Calculated properties

crystal, symmetry, method, remark, formation energy per atom [eV/atom]
orthorhombic AgAsIP, "Pmm2, orthorhombic", r2SCAN+rVV10, doubtful: it includes the strain energy of another functional's geometry, 0.26